Simulation summary

free pair of neutral cadmium and lutetium atoms, lowest electronic state found, relative to the separate atoms / scalar-relativistic LDA (remark: not checked against measurements) / interaction energy (1.5 Å apart): 29.39 eV / interaction energy (1.6 Å apart): 19.83 eV / interaction energy (1.8 Å apart): 9.213 eV / interaction energy (2 Å apart): 4.153 eV / interaction energy (2.2 Å apart): 1.572 eV / interaction energy (2.4 Å apart): 0.269 eV
rutile TiO2, (110) film at -0.5% biaxial strain, space group Imma / DFT-PBEsol (remark: not checked against measurements; its symmetry isn't settled) / calculated band gap: 1.88 eV
gas-phase dissociative ionization e⁻ + In(OEt) → In⁺ + OEt + 2 e⁻ / ωB97M-V//ωB97X-D3(BJ) (remark: not checked against measurements; a structure keeps a stray imaginary mode) / thermochemical threshold energy at 0 K: 9.09 eV
amorphous mixed oxide of indium, gallium and zinc in the atomic proportions 10:1:1, In atom (bonded to 5 O; to 4 O without the defect; 2.90 Å from the defect) at interstitial H (charge -1; as a hydroxyl; nearest metals In at 2.6 Å, In at 2.6 Å, In at 2.8 Å, In at 2.9 Å and In at 3.0 Å) / DFT (r2SCAN) (remark: not checked against measurements; a learned potential made the glass; it may ionize in a larger cell; metals trap two of the electrons, and in HSE06 such forms are almost never as stable as charge +1; includes a lasting rearrangement of the glass; without the cell's charged background, about 0.2 eV higher per unit of positive charge; with the core hole its sign may differ) / initial-state In 1s binding-energy shift (relative to its element's mean in the defect-free film): 0.00 eV / initial-state In 1s binding-energy shift (relative to the same atom without the defect): -0.63 eV